compound & system & theory & remark & A_iso(¹¹⁵In) [MHz] & ¹¹⁵In hyperfine coupling tensor principal component (smallest in magnitude) [MHz] & ¹¹⁵In hyperfine interaction along the principal axis of second-strongest coupling [MHz] & ¹¹⁵In hyperfine coupling tensor principal component (largest in magnitude) [MHz] \\
\hline
am-InGaZnO4 & In atom (neighbours O at 2.04, 2.17, 2.18, 2.25, 2.32 and 2.56 Å; nearest metal Zn at 3.12 Å; 5.46 Å from the defect) at an O vacancy (charge +1; the missing O was bonded to 1 Ga and 2 Zn; nearest metals Ga at 1.7 Å, Zn at 2.1 Å, Zn at 2.4 Å, Ga at 3.2 Å and Ga at 3.4 Å) & LAK on r2SCAN geometries & not checked against measurements; a learned potential made the glass; it may ionize in a larger cell; the isotropic part lacks core polarization; this form is never the stable one in HSE06 & 63.2 & 61.7 & 61.8 & 66.1 \\